Cᵢ diffusion in tungsten disilicide in I4/mmm was studied in r2SCAN meta-GGA (remark: not checked against measurements), where its migration energy Em within the (001) plane excluding ZPE equals 0.81 eV and its energy barrier to diffusion parallel to the (001) plane including zero-point vibrational energy equals 0.77 eV.